Relaxed structures from a DFT study of the fcc Rh(111) / 4 atomic planes of bcc Nb(110) / fcc Rh(111) junction

They can include metastable forms and reference structures, such as a clean host or a free molecule. Learned potentials proposed many of the starting structures, and made any amorphous part.

The stack (Nb36Rh110), relaxed in r2SCAN under constraints:
146
Lattice="4.6604 0 0 -2.3302 14.8089 0 0 0 43" pbc="T T F"
Rh 3.108 0 6.5
Rh 0.778 1.346 6.5
Rh 3.108 2.693 6.5
Rh 0.778 4.039 6.5
Rh 3.108 5.385 6.5
Rh 0.778 6.731 6.5
Rh 3.108 8.078 6.5
Rh 0.778 9.424 6.5
Rh -1.552 10.77 6.5
Rh 0.778 12.116 6.5
Rh -1.552 13.463 6.5
Rh 1.555 0 8.692
Rh 3.885 1.346 8.692
Rh 1.555 2.693 8.692
Rh 3.885 4.039 8.692
Rh 1.555 5.385 8.692
Rh -0.776 6.731 8.692
Rh 1.555 8.078 8.692
Rh -0.776 9.424 8.692
Rh 1.555 10.77 8.692
Rh -0.776 12.116 8.692
Rh 1.555 13.463 8.692
Rh -0.003 2.694 10.85
Rh 2.336 4.045 10.844
Rh 0.013 5.395 10.849
Rh 2.345 9.419 10.849
Rh 0.007 10.767 10.843
Rh 2.329 12.119 10.848
Rh 4.651 0.002 10.865
Rh 2.322 1.346 10.86
Rh 2.347 6.737 10.858
Rh 0.017 8.077 10.858
Rh -0.008 13.467 10.859
Rh 3.091 2.681 13.038
Rh 0.784 4.035 13.021
Rh 3.137 5.389 13.032
Rh 0.809 9.429 13.034
Rh -1.542 10.783 13.021
Rh 0.763 12.136 13.036
Rh 3.086 0.005 13.083
Rh 0.754 1.34 13.066
Rh 0.821 6.737 13.063
Rh 3.153 8.082 13.065
Rh -1.576 13.479 13.063
Rh 3.893 4.081 15.205
Rh 1.572 10.741 15.206
Rh 3.78 1.383 15.349
Rh 1.486 2.734 15.26
Rh 1.631 5.418 15.274
Rh -0.694 9.408 15.284
Rh -0.837 12.089 15.251
Rh 1.452 13.438 15.345
Rh 1.441 0.006 15.381
Rh -0.675 6.738 15.376
Rh 1.656 8.086 15.38
Nb 0.616 1.603 17.543
Nb 2.807 3.248 17.502
Nb 0.303 4.923 17.513
Nb 2.627 9.871 17.518
Nb 0.471 11.548 17.499
Nb -1.717 13.196 17.539
Nb 2.525 6.581 17.564
Nb 0.192 8.216 17.567
Nb 0.664 14.805 17.562
Nb 2.896 1.637 19.927
Nb 0.452 3.273 19.902
Nb 2.659 4.914 19.896
Nb 0.25 6.567 19.907
Nb 2.587 8.23 19.911
Nb 0.346 9.879 19.901
Nb 2.802 11.515 19.899
Nb 0.582 13.152 19.919
Nb -1.711 14.799 19.935
Nb 0.551 1.644 22.234
Nb 2.762 3.286 22.233
Nb 0.313 4.923 22.208
Nb 2.578 6.567 22.196
Nb 0.27 8.215 22.209
Nb 2.702 9.853 22.231
Nb 0.499 11.489 22.232
Nb -1.732 13.135 22.221
Nb 0.619 14.798 22.224
Nb 2.913 1.629 24.611
Nb 0.413 3.305 24.634
Nb 2.594 4.956 24.595
Nb 0.2 6.566 24.57
Nb 2.567 8.173 24.587
Nb 0.367 9.814 24.627
Nb -1.787 11.489 24.622
Nb 0.663 13.15 24.57
Nb -1.654 14.786 24.564
Rh 1.538 14.667 26.749
Rh 1.558 1.183 26.84
Rh -0.588 5.21 26.793
Rh 1.753 6.585 26.751
Rh -0.586 7.964 26.778
Rh -0.792 13.32 26.76
Rh 3.95 2.513 26.924
Rh 1.7 3.863 26.886
Rh 1.709 9.317 26.866
Rh -0.696 10.663 26.928
Rh 1.563 12.002 26.866
Rh 0.108 6.591 29.049
Rh 0.054 1.204 29.096
Rh 2.406 2.558 29.111
Rh 0.101 3.912 29.097
Rh 2.44 5.256 29.071
Rh 2.439 7.926 29.064
Rh 0.103 9.266 29.093
Rh 2.409 10.619 29.11
Rh 0.057 11.973 29.101
Rh 2.373 13.321 29.07
Rh 0.041 14.666 29.065
Rh 3.179 1.198 31.281
Rh 0.856 2.546 31.287
Rh 3.195 3.898 31.283
Rh 0.871 5.246 31.273
Rh 3.203 6.59 31.267
Rh 0.871 7.934 31.271
Rh 3.196 9.282 31.282
Rh 0.857 10.633 31.288
Rh -1.48 11.983 31.284
Rh 0.846 13.325 31.275
Rh -1.484 14.665 31.273
Rh 1.639 1.205 33.439
Rh 3.969 2.552 33.439
Rh 1.639 3.898 33.439
Rh -0.691 5.244 33.439
Rh 1.639 6.59 33.439
Rh -0.691 7.937 33.439
Rh 1.639 9.283 33.439
Rh -0.691 10.629 33.439
Rh 1.639 11.975 33.439
Rh -0.691 13.322 33.439
Rh 1.639 14.668 33.439
Rh 0.085 1.205 35.632
Rh 2.415 2.552 35.632
Rh 0.085 3.898 35.632
Rh 2.415 5.244 35.632
Rh 0.085 6.59 35.632
Rh 2.415 7.937 35.632
Rh 0.085 9.283 35.632
Rh 2.415 10.629 35.632
Rh 0.085 11.975 35.632
Rh 2.415 13.322 35.632
Rh 0.085 14.668 35.632

The stack (Nb36Rh110), relaxed in r2SCAN under constraints:
146
Lattice="4.6604 0 0 -2.3302 14.8089 0 0 0 43" pbc="T T F"
Rh 3.108 0 6.5
Rh 0.778 1.346 6.5
Rh 3.108 2.693 6.5
Rh 0.778 4.039 6.5
Rh 3.108 5.385 6.5
Rh 0.778 6.731 6.5
Rh 3.108 8.078 6.5
Rh 0.778 9.424 6.5
Rh -1.552 10.77 6.5
Rh 0.778 12.116 6.5
Rh -1.552 13.463 6.5
Rh 1.555 0 8.692
Rh 3.885 1.346 8.692
Rh 1.555 2.693 8.692
Rh 3.885 4.039 8.692
Rh 1.555 5.385 8.692
Rh -0.776 6.731 8.692
Rh 1.555 8.078 8.692
Rh -0.776 9.424 8.692
Rh 1.555 10.77 8.692
Rh -0.776 12.116 8.692
Rh 1.555 13.463 8.692
Rh 0.003 2.698 10.844
Rh 2.341 4.048 10.848
Rh 2.336 9.419 10.844
Rh -0.003 10.77 10.846
Rh 4.649 0 10.86
Rh 2.324 1.347 10.85
Rh 0.015 5.391 10.856
Rh 2.345 6.73 10.858
Rh 0.013 8.071 10.85
Rh 2.32 12.119 10.856
Rh -0.013 13.465 10.862
Rh 0.753 1.333 13.04
Rh 3.107 2.685 13.023
Rh 0.801 4.039 13.028
Rh 3.136 8.082 13.039
Rh 0.784 9.434 13.023
Rh -1.572 10.787 13.032
Rh 3.147 5.389 13.057
Rh 0.819 6.735 13.066
Rh 0.748 12.132 13.054
Rh -1.582 13.467 13.076
Rh 0.748 14.802 13.066
Rh 1.544 2.73 15.206
Rh -0.759 9.391 15.213
Rh 1.488 10.744 15.238
Rh 3.799 1.383 15.272
Rh 3.949 4.074 15.261
Rh 1.631 8.06 15.302
Rh -0.893 12.089 15.328
Rh 1.431 0.026 15.351
Rh 1.648 5.39 15.361
Rh -0.68 6.732 15.381
Rh 1.423 13.459 15.372
Nb 2.919 0.23 17.541
Nb 0.487 1.865 17.503
Nb 2.665 3.53 17.503
Nb 0.263 8.481 17.525
Nb 2.736 10.147 17.494
Nb 0.542 11.804 17.525
Nb 0.221 5.196 17.554
Nb 2.526 6.836 17.567
Nb -1.723 13.426 17.552
Nb 0.501 0.272 19.918
Nb 2.801 1.909 19.898
Nb 0.412 3.546 19.889
Nb 2.676 5.193 19.904
Nb 0.306 6.853 19.915
Nb 2.648 8.496 19.905
Nb 0.367 10.135 19.887
Nb 2.764 11.779 19.896
Nb 0.487 13.431 19.917
Nb 2.741 0.283 22.22
Nb 0.471 1.925 22.213
Nb 2.834 3.563 22.196
Nb 0.489 5.217 22.196
Nb 2.761 6.872 22.213
Nb 0.364 8.513 22.219
Nb 2.647 10.148 22.198
Nb 0.308 11.791 22.186
Nb -1.985 13.445 22.201
Nb 2.943 5.223 24.54
Nb 0.331 0.262 24.603
Nb 2.813 1.927 24.606
Nb 0.593 3.585 24.555
Nb 0.539 6.874 24.58
Nb 2.724 8.545 24.616
Nb 0.258 10.197 24.585
Nb 2.529 11.817 24.556
Nb 0.225 13.43 24.566
Rh 1.488 5.173 26.725
Rh -0.615 11.895 26.737
Rh 3.824 3.831 26.753
Rh -0.829 6.502 26.795
Rh 1.695 10.524 26.787
Rh 1.712 13.27 26.752
Rh -0.649 14.628 26.825
Rh 3.939 1.163 26.9
Rh 1.531 2.512 26.859
Rh 1.555 7.826 26.891
Rh -0.691 9.179 26.88
Rh -0.011 5.171 29.042
Rh 2.391 11.907 29.032
Rh 0.061 13.242 29.041
Rh 2.368 1.123 29.084
Rh 0.013 2.475 29.08
Rh 2.325 3.825 29.054
Rh 2.33 6.518 29.068
Rh 0.02 7.871 29.087
Rh 2.377 9.224 29.078
Rh 0.06 10.571 29.055
Rh -2.272 14.58 29.067
Rh 3.124 5.172 31.25
Rh 0.822 11.905 31.246
Rh -1.509 13.249 31.249
Rh 0.807 1.139 31.265
Rh 3.129 2.489 31.262
Rh 0.795 3.832 31.254
Rh 0.796 6.513 31.257
Rh 3.132 7.859 31.264
Rh 0.811 9.211 31.262
Rh -1.512 10.56 31.253
Rh 0.816 14.597 31.258
Rh 3.915 1.136 33.416
Rh 1.585 2.482 33.416
Rh 3.915 3.828 33.416
Rh 1.585 5.175 33.416
Rh -0.746 6.521 33.416
Rh 1.585 7.867 33.416
Rh -0.746 9.213 33.416
Rh 1.585 10.56 33.416
Rh -0.746 11.906 33.416
Rh 1.585 13.252 33.416
Rh -0.746 14.598 33.416
Rh 2.361 1.136 35.609
Rh 0.031 2.482 35.609
Rh 2.361 3.828 35.609
Rh 0.031 5.175 35.609
Rh 2.361 6.521 35.609
Rh 0.031 7.867 35.609
Rh 2.361 9.213 35.609
Rh 0.031 10.56 35.609
Rh 2.361 11.906 35.609
Rh 0.031 13.252 35.609
Rh 2.361 14.598 35.609

The stack (Nb36Rh110), relaxed in r2SCAN under constraints:
146
Lattice="4.6604 0 0 -2.3302 14.8089 0 0 0 43" pbc="T T F"
Rh 3.108 0 6.5
Rh 0.778 1.346 6.5
Rh 3.108 2.693 6.5
Rh 0.778 4.039 6.5
Rh 3.108 5.385 6.5
Rh 0.778 6.731 6.5
Rh 3.108 8.078 6.5
Rh 0.778 9.424 6.5
Rh -1.552 10.77 6.5
Rh 0.778 12.116 6.5
Rh -1.552 13.463 6.5
Rh 1.555 0 8.692
Rh 3.885 1.346 8.692
Rh 1.555 2.693 8.692
Rh 3.885 4.039 8.692
Rh 1.555 5.385 8.692
Rh -0.776 6.731 8.692
Rh 1.555 8.078 8.692
Rh -0.776 9.424 8.692
Rh 1.555 10.77 8.692
Rh -0.776 12.116 8.692
Rh 1.555 13.463 8.692
Rh 0.012 0.009 10.849
Rh 2.342 4.032 10.848
Rh 0.004 5.381 10.844
Rh 2.325 6.732 10.848
Rh 2.326 12.118 10.849
Rh 0.005 13.469 10.844
Rh 2.345 1.351 10.857
Rh 0.015 2.69 10.857
Rh -0.011 8.081 10.858
Rh 2.317 9.425 10.863
Rh -0.01 10.77 10.858
Rh 3.135 0.002 13.032
Rh 0.801 4.044 13.034
Rh 3.109 5.397 13.023
Rh 0.754 6.749 13.036
Rh 0.757 12.104 13.036
Rh -1.548 13.457 13.021
Rh 0.819 1.35 13.062
Rh 3.147 2.696 13.061
Rh 3.078 8.091 13.06
Rh 0.749 9.426 13.078
Rh -1.582 10.761 13.061
Rh 1.553 5.355 15.207
Rh 1.562 13.503 15.207
Rh 1.629 0.029 15.283
Rh 3.953 4.015 15.277
Rh -0.857 6.704 15.258
Rh 1.432 8.054 15.342
Rh 1.436 10.801 15.34
Rh -0.849 12.152 15.251
Rh 3.98 1.349 15.373
Rh 1.649 2.693 15.372
Rh -0.907 9.427 15.374
Nb 2.619 4.509 17.514
Nb 0.439 6.175 17.498
Nb 2.893 7.827 17.534
Nb 2.905 11.058 17.534
Nb 0.456 12.701 17.496
Nb -2.027 14.37 17.512
Nb 2.536 1.221 17.561
Nb 0.201 2.859 17.562
Nb 0.612 9.444 17.555
Nb 0.332 1.221 19.905
Nb 2.632 2.879 19.913
Nb 0.322 4.52 19.9
Nb 2.709 6.161 19.887
Nb 0.449 7.805 19.902
Nb 2.827 9.458 19.922
Nb 0.5 11.105 19.916
Nb -1.87 12.739 19.892
Nb 0.397 14.379 19.888
Nb 2.807 1.247 22.196
Nb 0.408 2.899 22.217
Nb 2.674 4.538 22.215
Nb 0.308 6.172 22.195
Nb 2.644 7.818 22.191
Nb 0.362 9.47 22.211
Nb 2.759 11.114 22.224
Nb 0.484 12.754 22.208
Nb -1.824 14.396 22.19
Nb 0.603 1.247 24.538
Nb 0.611 14.417 24.537
Nb 2.83 2.909 24.597
Nb 0.344 4.577 24.616
Nb 2.56 6.218 24.576
Nb 0.197 7.831 24.556
Nb 2.575 9.447 24.579
Nb 0.367 11.098 24.617
Nb -1.812 12.764 24.594
Rh 3.811 1.111 26.712
Rh 1.727 7.842 26.722
Rh -0.848 14.575 26.711
Rh 1.504 2.426 26.816
Rh -0.617 6.464 26.755
Rh -0.614 9.22 26.757
Rh 1.67 10.57 26.848
Rh 1.508 13.258 26.819
Rh 3.908 3.763 26.903
Rh 1.664 5.112 26.85
Rh -0.747 11.919 26.903
Rh 2.313 1.11 29.043
Rh 2.396 6.507 29.048
Rh 0.066 7.844 29.028
Rh 2.313 14.577 29.043
Rh -0.004 2.454 29.08
Rh 2.348 3.807 29.094
Rh 0.051 5.165 29.078
Rh 2.396 9.182 29.051
Rh 0.053 10.523 29.08
Rh 2.35 11.881 29.093
Rh -0.003 13.234 29.078
Rh 3.896 1.11 31.246
Rh 1.577 7.842 31.249
Rh -0.764 14.575 31.246
Rh 1.571 2.457 31.257
Rh 3.907 3.809 31.267
Rh 1.579 5.158 31.264
Rh -0.752 6.502 31.253
Rh -0.752 9.183 31.253
Rh 1.58 10.527 31.264
Rh -0.752 11.876 31.267
Rh 1.571 13.228 31.257
Rh 0.804 1.109 33.416
Rh 3.134 2.456 33.416
Rh 0.804 3.802 33.416
Rh 3.134 5.148 33.416
Rh 0.804 6.494 33.416
Rh 3.134 7.841 33.416
Rh 0.804 9.187 33.416
Rh -1.526 10.533 33.416
Rh 0.804 11.879 33.416
Rh -1.526 13.226 33.416
Rh 0.804 14.572 33.416
Rh 2.358 1.109 35.609
Rh 0.028 2.456 35.609
Rh 2.358 3.802 35.609
Rh 0.028 5.148 35.609
Rh 2.358 6.494 35.609
Rh 0.028 7.841 35.609
Rh 2.358 9.187 35.609
Rh 0.028 10.533 35.609
Rh 2.358 11.879 35.609
Rh 0.028 13.226 35.609
Rh 2.358 14.572 35.609

The stack (Nb36Rh108), relaxed in r2SCAN under constraints:
144
Lattice="4.6604 0 0 -2.3302 14.8089 0 0 0 43" pbc="T T F"
Rh 3.108 0 6.5
Rh 0.778 1.346 6.5
Rh 3.108 2.693 6.5
Rh 0.778 4.039 6.5
Rh 3.108 5.385 6.5
Rh 0.778 6.731 6.5
Rh 3.108 8.078 6.5
Rh 0.778 9.424 6.5
Rh -1.552 10.77 6.5
Rh 0.778 12.116 6.5
Rh -1.552 13.463 6.5
Rh 1.555 0 8.692
Rh 3.885 1.346 8.692
Rh 1.555 2.693 8.692
Rh 3.885 4.039 8.692
Rh 1.555 5.385 8.692
Rh -0.776 6.731 8.692
Rh 1.555 8.078 8.692
Rh -0.776 9.424 8.692
Rh 1.555 10.77 8.692
Rh -0.776 12.116 8.692
Rh 1.555 13.463 8.692
Rh -0.002 5.392 10.847
Rh 2.322 6.739 10.847
Rh -0.009 8.082 10.849
Rh -0.01 10.766 10.848
Rh 2.323 12.111 10.846
Rh -0.001 13.458 10.848
Rh 2.336 1.346 10.862
Rh 0.005 2.696 10.861
Rh 2.333 4.044 10.852
Rh 2.321 9.424 10.85
Rh -2.327 14.806 10.855
Rh 3.096 5.382 13.027
Rh 0.728 6.727 13.032
Rh 3.032 8.072 13.049
Rh 0.696 9.432 13.05
Rh -1.62 10.786 13.045
Rh 0.74 12.128 13.027
Rh -1.55 13.474 13.034
Rh 3.136 0.003 13.06
Rh 0.814 1.348 13.066
Rh 3.144 2.7 13.067
Rh 0.799 4.04 13.051
Rh 4.091 1.301 15.283
Rh 1.762 2.816 15.281
Rh -0.515 4.431 15.273
Rh 1.96 6.179 15.27
Rh -0.279 7.882 15.258
Rh 2.058 9.484 15.257
Rh -0.307 11.108 15.266
Rh 1.894 12.842 15.274
Rh -0.555 14.554 15.273
Nb -0.361 6.181 17.228
Nb -0.44 12.797 17.239
Nb 1.855 4.531 17.271
Nb 2.054 7.84 17.267
Nb -0.267 9.491 17.293
Nb 2.003 11.143 17.259
Nb 1.795 14.443 17.303
Nb 1.763 1.266 17.369
Nb 4.113 2.893 17.35
Nb -0.437 4.561 19.643
Nb 1.992 6.196 19.613
Nb -0.278 7.836 19.61
Nb 2.041 9.483 19.624
Nb -0.364 11.127 19.622
Nb 1.864 12.766 19.625
Nb -0.542 14.411 19.645
Nb 4.1 1.26 19.677
Nb 1.809 2.918 19.675
Nb -0.276 6.179 21.948
Nb 2.095 7.834 21.936
Nb 1.732 14.404 21.948
Nb 1.735 1.248 21.968
Nb 4.149 2.893 21.991
Nb 1.945 4.535 21.98
Nb -0.282 9.482 21.952
Nb 1.936 11.121 21.967
Nb -0.519 12.758 21.954
Nb 4.023 1.204 24.322
Nb 2.12 6.186 24.292
Nb -0.184 7.818 24.28
Nb 2.066 9.461 24.325
Nb 1.747 12.787 24.325
Nb -0.661 14.403 24.304
Nb 1.817 2.846 24.362
Nb -0.337 4.524 24.352
Nb -0.428 11.131 24.358
Rh 0.873 1.004 26.507
Rh 0.666 6.364 26.485
Rh 2.995 7.71 26.466
Rh -1.462 13.063 26.526
Rh 0.881 14.435 26.483
Rh 3.168 2.359 26.593
Rh 3.022 5.047 26.593
Rh 0.683 9.039 26.551
Rh -1.588 10.367 26.642
Rh 0.823 11.718 26.617
Rh 0.763 3.706 26.655
Rh 3.892 0.971 28.79
Rh 1.557 2.312 28.818
Rh 3.863 3.665 28.834
Rh 1.51 5.019 28.825
Rh -0.834 6.368 28.794
Rh 1.495 7.712 28.785
Rh -0.822 9.058 28.814
Rh 1.528 10.411 28.832
Rh -0.777 11.765 28.822
Rh 1.563 13.11 28.798
Rh -0.769 14.445 28.776
Rh 2.321 0.981 30.994
Rh -0.014 2.329 31.005
Rh 2.307 3.681 31.011
Rh -0.031 5.03 31.006
Rh 2.297 6.373 30.996
Rh -0.034 7.713 30.994
Rh 2.299 9.054 31.001
Rh -0.024 10.401 31.008
Rh 2.315 11.753 31.006
Rh -0.009 13.101 30.997
Rh 2.323 14.446 30.99
Rh 0.755 0.986 33.16
Rh 3.085 2.332 33.16
Rh 0.755 3.678 33.16
Rh 3.085 5.024 33.16
Rh 0.755 6.371 33.16
Rh 3.085 7.717 33.16
Rh 0.755 9.063 33.16
Rh -1.575 10.409 33.16
Rh 0.755 11.756 33.16
Rh -1.575 13.102 33.16
Rh 0.755 14.448 33.16
Rh 3.862 0.986 35.352
Rh 1.531 2.332 35.352
Rh 3.862 3.678 35.352
Rh 1.531 5.024 35.352
Rh -0.799 6.371 35.352
Rh 1.531 7.717 35.352
Rh -0.799 9.063 35.352
Rh 1.531 10.409 35.352
Rh -0.799 11.756 35.352
Rh 1.531 13.102 35.352
Rh -0.799 14.448 35.352

One of the parted halves (Nb36Rh55), relaxed in r2SCAN with the first 22 atoms held:
91
Lattice="4.6604 0 0 -2.3302 14.8089 0 0 0 43" pbc="T T F"
Rh 3.108 0 6.5
Rh 0.778 1.346 6.5
Rh 3.108 2.693 6.5
Rh 0.778 4.039 6.5
Rh 3.108 5.385 6.5
Rh 0.778 6.731 6.5
Rh 3.108 8.078 6.5
Rh 0.778 9.424 6.5
Rh -1.552 10.77 6.5
Rh 0.778 12.116 6.5
Rh -1.552 13.463 6.5
Rh 1.555 0 8.692
Rh 3.885 1.346 8.692
Rh 1.555 2.693 8.692
Rh 3.885 4.039 8.692
Rh 1.555 5.385 8.692
Rh -0.776 6.731 8.692
Rh 1.555 8.078 8.692
Rh -0.776 9.424 8.692
Rh 1.555 10.77 8.692
Rh -0.776 12.116 8.692
Rh 1.555 13.463 8.692
Rh 2.334 1.352 10.843
Rh 0.011 2.702 10.847
Rh 0.008 8.073 10.843
Rh 2.33 9.425 10.845
Rh 4.655 0.001 10.851
Rh 2.345 4.046 10.856
Rh 0.015 5.386 10.859
Rh 2.344 6.726 10.852
Rh -0.008 10.774 10.856
Rh 2.32 12.119 10.863
Rh -0.009 13.463 10.861
Rh 0.78 1.341 13.02
Rh 3.132 2.696 13.027
Rh 0.809 6.734 13.04
Rh 3.12 8.087 13.021
Rh 0.766 9.442 13.029
Rh 0.757 14.797 13.04
Rh 0.817 4.045 13.058
Rh 3.15 5.389 13.069
Rh -1.577 10.788 13.055
Rh 0.755 12.122 13.079
Rh -1.575 13.457 13.069
Rh 3.873 1.383 15.201
Rh 1.579 8.048 15.211
Rh -0.832 9.398 15.228
Rh 1.47 0.04 15.273
Rh 1.617 2.728 15.253
Rh -0.696 6.723 15.307
Rh 1.448 10.741 15.326
Rh 3.978 4.043 15.364
Rh 1.651 5.392 15.387
Rh -0.897 12.114 15.376
Rh 1.439 13.491 15.356
Nb 2.832 0.496 17.501
Nb 0.313 2.173 17.502
Nb 2.57 7.113 17.528
Nb 0.418 8.791 17.493
Nb 2.916 10.448 17.527
Nb -1.697 13.668 17.543
Nb 2.509 3.835 17.557
Nb 0.154 5.469 17.572
Nb 0.664 12.062 17.556
Nb 0.47 0.531 19.882
Nb 2.667 2.171 19.879
Nb 0.236 3.819 19.902
Nb 2.547 5.478 19.906
Nb 0.286 7.128 19.89
Nb 2.747 8.771 19.877
Nb 0.546 10.409 19.902
Nb -1.721 12.05 19.923
Nb 0.581 13.7 19.912
Nb 2.785 0.54 22.232
Nb 0.355 2.182 22.231
Nb 2.607 3.826 22.234
Nb 0.263 5.475 22.237
Nb 2.648 7.121 22.235
Nb 0.419 8.761 22.237
Nb 2.846 10.404 22.242
Nb 0.563 12.054 22.248
Nb -1.792 13.703 22.242
Nb 0.461 0.539 24.499
Nb 2.681 2.179 24.495
Nb 0.267 3.822 24.492
Nb 2.575 5.472 24.491
Nb 0.314 7.121 24.494
Nb 2.75 8.768 24.498
Nb 0.526 10.414 24.503
Nb -1.747 12.062 24.502
Nb 0.552 13.709 24.501

One of the parted halves (Rh55), relaxed in r2SCAN with the first 22 atoms held:
55
Lattice="4.6604 0 0 -2.3302 14.8089 0 0 0 43" pbc="T T F"
Rh 3.915 1.136 33.416
Rh 1.585 2.482 33.416
Rh 3.915 3.828 33.416
Rh 1.585 5.175 33.416
Rh -0.746 6.521 33.416
Rh 1.585 7.867 33.416
Rh -0.746 9.213 33.416
Rh 1.585 10.56 33.416
Rh -0.746 11.906 33.416
Rh 1.585 13.252 33.416
Rh -0.746 14.598 33.416
Rh 2.361 1.136 35.609
Rh 0.031 2.482 35.609
Rh 2.361 3.828 35.609
Rh 0.031 5.175 35.609
Rh 2.361 6.521 35.609
Rh 0.031 7.867 35.609
Rh 2.361 9.213 35.609
Rh 0.031 10.56 35.609
Rh 2.361 11.906 35.609
Rh 0.031 13.252 35.609
Rh 2.361 14.598 35.609
Rh 3.919 1.13 26.9
Rh 1.589 2.476 26.9
Rh 3.919 3.823 26.9
Rh 1.589 5.169 26.9
Rh -0.741 6.515 26.9
Rh 1.589 7.862 26.9
Rh -0.742 9.208 26.9
Rh 1.589 10.554 26.9
Rh -0.741 11.9 26.9
Rh 1.589 13.246 26.9
Rh -0.741 14.593 26.9
Rh 2.364 1.132 29.049
Rh 0.034 2.478 29.049
Rh 2.364 3.825 29.049
Rh 0.034 5.171 29.049
Rh 2.364 6.517 29.049
Rh 0.034 7.863 29.049
Rh 2.364 9.209 29.049
Rh 0.034 10.556 29.049
Rh 2.364 11.902 29.049
Rh 0.034 13.248 29.049
Rh -2.296 14.595 29.049
Rh 0.808 1.134 31.236
Rh 3.139 2.481 31.236
Rh 0.809 3.827 31.236
Rh 3.139 5.173 31.236
Rh 0.808 6.519 31.236
Rh 3.139 7.866 31.236
Rh 0.809 9.212 31.236
Rh -1.522 10.558 31.236
Rh 0.809 11.904 31.236
Rh -1.522 13.251 31.236
Rh 0.809 14.597 31.236
